| formula | case | functional | remark | C_Q (e²qQ/h) of ⁷¹Ga [MHz] |
|---|---|---|---|---|
| amorphous In-Ga oxide (In:Ga = 1:5) | Ga atom (bonded to 4 O; 2.85 Å from the defect) at interstitial H (charge +1; as a hydroxyl; nearest metals Ga at 2.3 Å, Ga at 2.6 Å, Ga at 2.8 Å, Ga at 2.8 Å and Ga at 2.8 Å) | HSE06 on r2SCAN geometries | such values missed their lab check; a learned potential made the glass | -12.6 |